Computed values

Task: estimate the HSE06 on r2SCAN+rVV10 geometries result for MoS₂ (2H polytype, P63/mmc) containing 7.7×10²⁰ Ta atoms per cm³ on 4.17% of its Mo lattice sites (layered bulk, periodic dopants (q = 0), undoped r2SCAN+rVV10 cell, w/o SOC) (remark: this method missed its lab check).
Answer: calculated doped-minus-undoped band gap difference using the host-like band edges -0.102 eV

Task: estimate the optB88-vdW//r2SCAN+rVV10 result for the reaction O-[C4H12NSi]* + AlMe3 → O-AlMe2* + [C4H12NSi]Me (AlMe3 = trimethylaluminium) at a full inhibitor layer of bis(dimethylamino)dimethylsilane (bound by SiMe2(NMe2)2 + H* → SiC4H12N* + C2H7N; 1.8 per nm²), less one molecule per cell, on amorphous Al2O3 with 7.2 OH per nm² (1.11 nm² cell) (remark: not checked against measurements; from a constrained structure, not a true saddle; one patch of a glass that a learned potential made; other bonds change too; the slab has a lower form).
Answer: transition-state energy relative to the separated reactants -0.38 eV and Ea from the adsorbed state 1.37 eV

Task: estimate the r2SCAN+rVV10 result for Ge:ZrO₂, tetragonal P42/nmc, 12.5% cation-site substitution, dopants ordered into adjacent cation planes in turn perpendicular to the polar-phase c axis (Zr₂₈Ge₄O₆₄ supercell, zero stress) (remark: not checked against measurements).
Answer: polycrystalline bulk modulus in the Hill approximation 178 GPa and Hill average of the shear modulus, μH 69 GPa

Q: What does RPBE//r2SCAN+rVV10 give for the surface formed by adsorbing 3.1 HF per nm² on fluorinated rutile SnO₂(110) with terminal and bridging F coverages of 4.7 and 4.7 nm⁻², respectively (surface area of 1.29 nm² per cell) (remark: a rebuilt layer, which a real surface needn't reach; sensitive to the slab's thickness)?
A: The modification-induced vacuum level shift, measured against the potential deep inside the slab is -0.06 eV.